Simulation summary

| Crystal | Case | Functional | Remark | Base-10 logarithm of the unimolecular rate constant from the adsorbed state in s⁻¹ at 400 °C |
|---|---|---|---|---|
| a-Al2O3 with a surface OH coverage of 7.2 per nm² | reaction O-[C10H23Si]* + MoCl5 → O-MoCl4* + [C10H23Si]Cl at a full inhibitor layer of (dimethylamino)dimethyl(octyl)silane (bound by SiMe2(nOct)(NMe2) + H* → SiC10H23* + C2H7N; 2.7 per nm²), less one molecule per cell,, 1.11 nm² cell, gas at 10 Pa | transition-state theory on optB88-vdW//r2SCAN+rVV10 | not checked against measurements; an unconfirmed saddle; energies may be too low, as the slab itself rearranged; one patch of a glass that a learned potential made; the slab has a lower form; with estimated vibrations | 3.6 |
| amorphous SiO2 with a methylated surface, used as a model of SiOCH, having 2.8 Si-CH3 and 1.4 OH per square nanometer | reaction O-[C3H9Si]* + SiH2I2 → O-SiH2I* + [C3H9Si]I at a full inhibitor layer of (dimethylamino)trimethylsilane (bound by SiMe3(NMe2) + H* → SiC3H9* + C2H7N; 0.7 per nm²), 1.45 nm² cell, gas at 10 Pa | transition-state theory on ωB97M-V//r2SCAN+rVV10 | not checked against measurements; one patch of a glass that a learned potential made; the slab may have a lower form; with estimated vibrations | -5.4 |